Calculated properties

When AlGa3Sb4 (space group P-43m) is calculated with PBEsol, the average volume per atom is 28.7 Å^3/atom. We ran r2SCAN+D3(BJ) on a sheet of Nb2CS2 (space group R-3m) (3 layers) and found that its average nearest-neighbor distance ⟨d_NN⟩ is 2.335 Å, its z_max − z_min of the atomic positions is 22.68 Å and its mean spacing of neighbouring layers is 8.535 Å. When the (1 0 0) surface plane of cassiterite (SnO2) (t_film = 9.5 Å) is calculated with r2SCAN (remark: doubtful: it includes the strain energy of another functional's geometry), the surface energy is 1.52 J m-2. We ran WC on PdAu2AgCu2Sn2 (space group #6) and found that its DOS within ~0.4 eV of E_F is 0.316 states/eV per atom and its ΔH_mix relative to Pd3AgCu2Sn2 (Pm) and Au3AgCu2Sn2 (Pm) is -8.055 meV per atom.